DFT results

| crystal | symmetry | system | functional | enthalpy of formation [eV atom⁻¹] |
|---|---|---|---|---|
| LiBa$_4$GaSb$_4$ (lithium barium gallium antimonide) | P2$_1$, monoclinic | - | r2SCAN+rVV10 | -1.09 |
| RuSi$_3$ (ruthenium silicide) | C2/m, monoclinic | - | r²SCAN | -0.13 |
| Fe1 Li1 O7 P2 | C2, monoclinic | - | r2SCAN+U | -2.26 |
| MgCo2O3 | Cmmm | - | r2SCAN+U | -1.84 |
| La$_2$Rh$_3$C$_2$ (lanthanum rhodium carbide) | P1, triclinic | no spin | r²SCAN | -0.52 |
| InAlSnO$_4$ (indium aluminum tin oxide) | C2/m, monoclinic | - | r2SCAN+rVV10 | -2.23 |
| W7Ge3 | P4/mmm | no spin | r²SCAN | 0.08 |
| Ca3SeF4 | R-3m | - | r²SCAN | -3.72 |